Calculated properties

SevenNet-l3i5 (machine-learned potential) predicts that tetragonal Pt1 Sr1 Ti1 (No. 129) has an arithmetic mean of the Voigt and Reuss shear moduli of 7.69 GPa, a modulus of elasticity (Hill average) of 22.06 GPa, a C<sub>11</sub> of 69.54 GPa, a C<sub>12</sub> of 64.44 GPa, a C<sub>13</sub> of 50.30 GPa and a C<sub>33</sub> of 54.22 GPa. MACE-MPA-0 (machine-learned potential) predicts that tetragonal N1 Sc3 Si1 (No. 127) has an arithmetic mean of the Voigt and Reuss shear moduli of 69.36 GPa, a modulus of elasticity (Hill average) of 173.6 GPa, a C<sub>11</sub> of 208.6 GPa, a C<sub>12</sub> of 58.21 GPa, a C<sub>13</sub> of 78.64 GPa and a C<sub>33</sub> of 200.0 GPa. DFT-PBEsol predicts that tetragonal ordered K<sub>0.75</sub>Rb<sub>0.25</sub>MgBi (No. 107) has an arithmetic mean of the Voigt and Reuss shear moduli of 13.00 GPa, a modulus of elasticity (Hill average) of 32.31 GPa, a highest zone-center phonon frequency of the computed cell of 247.2 cm⁻¹, a ΔE<sub>mix</sub> vs. P4/nmm RbMgBi and P4/nmm KMgBi of 1.371 meV/atom, a Poisson's ratio (Voigt–Reuss–Hill average) of 0.242 and a v<sub>L</sub> (polycrystal) of 2.858 km/s. PET-OMat-S (machine-learned potential) gives cubic Fe1 Mn1 Sn2 (No. 225) an arithmetic mean of the Voigt and Reuss shear moduli of 30.24 GPa, a modulus of elasticity (Hill average) of 83.06 GPa, a C<sub>11</sub> of 177.2 GPa, a C<sub>12</sub> of 75.42 GPa, a C<sub>44</sub> of 21.05 GPa and a Poisson's ratio (Voigt–Reuss–Hill average) of 0.373. PET-OMat-S (machine-learned potential) gives hexagonal Ni2 Sr1 Zn3 (No. 191) an arithmetic mean of the Voigt and Reuss shear moduli of 36.14 GPa, a modulus of elasticity (Hill average) of 93.84 GPa, a C<sub>11</sub> of 110.9 GPa, a C<sub>12</sub> of 44.93 GPa, a C<sub>13</sub> of 65.59 GPa and a C<sub>33</sub> of 137.2 GPa. PET-MAD-S 1.6 (machine-learned potential) predicts that cubic Mo1 Nb1 W2 (No. 225) has an arithmetic mean of the Voigt and Reuss shear moduli of 78.89 GPa, a modulus of elasticity (Hill average) of 207.7 GPa, a C<sub>11</sub> of 303.4 GPa, a C<sub>12</sub> of 131.3 GPa, a C<sub>44</sub> of 74.45 GPa and a Poisson's ratio (Voigt–Reuss–Hill average) of 0.317. DFT-PBEsol gives monoclinic ordered CsNa<sub>1.5</sub>Li<sub>0.5</sub>As<sub>0.5</sub>P<sub>0.5</sub> (No. 6) an arithmetic mean of the Voigt and Reuss shear moduli of 5.77 GPa, a modulus of elasticity (Hill average) of 15.46 GPa, a highest zone-center phonon frequency of the computed cell of 297.3 cm⁻¹, a ΔE<sub>mix</sub> vs. Pm Cs<sub>2</sub>Na<sub>3</sub>LiAs<sub>2</sub> and Pm Cs<sub>2</sub>Na<sub>3</sub>LiP<sub>2</sub> of 2.461 meV/atom, a Poisson's ratio (Voigt–Reuss–Hill average) of 0.339 and a v<sub>L</sub> (polycrystal) of 2.786 km/s. SevenNet-l3i5 (machine-learned potential) predicts that hexagonal Ag4 Au1 Zr1 (No. 191) has an arithmetic mean of the Voigt and Reuss shear moduli of 22.86 GPa, a modulus of elasticity (Hill average) of 63.25 GPa, a C<sub>11</sub> of 137.8 GPa, a C<sub>12</sub> of 80.91 GPa, a C<sub>13</sub> of 50.92 GPa and a C<sub>33</sub> of 172.4 GPa. PET-OMat-S (machine-learned potential) gives Ti4AgAl5 (P4/mmm) an arithmetic mean of the Voigt and Reuss shear moduli of 52.14 GPa, a modulus of elasticity (Hill average) of 134.6 GPa, a C<sub>11</sub> of 180.0 GPa, a C<sub>12</sub> of 56.17 GPa, a C<sub>13</sub> of 91.67 GPa and a C<sub>33</sub> of 129.7 GPa. DFT-PBEsol predicts that tetragonal C5 Si4 Ti1 (No. 119) has an arithmetic mean of the Voigt and Reuss shear moduli of 103.7 GPa, a modulus of elasticity (Hill average) of 266.7 GPa, a C<sub>11</sub> of 445.3 GPa, a C<sub>12</sub> of 38.50 GPa and a C<sub>13</sub> of 138.5 GPa. PET-MAD-S 1.6 (machine-learned potential) predicts that rhombohedral Hf1 P2 Sr1 (No. 166) has an arithmetic mean of the Voigt and Reuss shear moduli of 61.27 GPa, a modulus of elasticity (Hill average) of 147.7 GPa, a C<sub>11</sub> of 160.4 GPa, a C<sub>12</sub> of 37.09 GPa, a C<sub>13</sub> of 49.08 GPa and a C<sub>33</sub> of 161.9 GPa. MACE-MPA-0 (machine-learned potential) gives tetragonal Au2 Mg3 Pt1 (No. 123) an arithmetic mean of the Voigt and Reuss shear moduli of 24.28 GPa, a modulus of elasticity (Hill average) of 66.37 GPa, a C<sub>11</sub> of 94.11 GPa, a C<sub>12</sub> of 78.35 GPa, a C<sub>13</sub> of 78.96 GPa and a C<sub>33</sub> of 88.61 GPa. MACE-MPA-0 (machine-learned potential) predicts that tetragonal Hf1 La1 Pd2 (No. 123) has an arithmetic mean of the Voigt and Reuss shear moduli of 27.04 GPa, a modulus of elasticity (Hill average) of 72.55 GPa, a C<sub>11</sub> of 113.4 GPa, a C<sub>12</sub> of 68.93 GPa, a C<sub>13</sub> of 50.12 GPa and a C<sub>33</sub> of 121.9 GPa. rVV10 predicts that ScIn2SbTe6 (Pm) has an arithmetic mean of the Voigt and Reuss shear moduli of 13.28 GPa, a modulus of elasticity (Hill average) of 34.86 GPa, a Poisson's ratio (Voigt–Reuss–Hill average) of 0.313 and a directional harmonic mean hole mass ⟨1/m<sub>h</sub>*⟩⁻¹ of 0.264 m_e. MACE-MPA-0 (machine-learned potential) gives hexagonal C1 Nb1 Si1 Zr1 (No. 186) an arithmetic mean of the Voigt and Reuss shear moduli of 89.08 GPa, a modulus of elasticity (Hill average) of 225.7 GPa, a C<sub>11</sub> of 253.5 GPa, a C<sub>12</sub> of 104.3 GPa, a C<sub>13</sub> of 118.5 GPa and a C<sub>33</sub> of 262.4 GPa. r2SCAN+rVV10 predicts that tetragonal Ba2 O6 Pb1 Zr1 (No. 87) (remark: doubtful: the cell is unstable against strain in DFT) has an arithmetic mean of the Voigt and Reuss shear moduli of 62.26 GPa, a modulus of elasticity (Hill average) of 163.6 GPa, a Poisson's ratio (Voigt–Reuss–Hill average) of 0.314, a v<sub>L</sub> (polycrystal) of 5.581 km/s, a transverse sound velocity v<sub>t</sub> of the polycrystalline aggregate of 2.906 km/s and a Debye temperature from elastic constants of 392.0 K.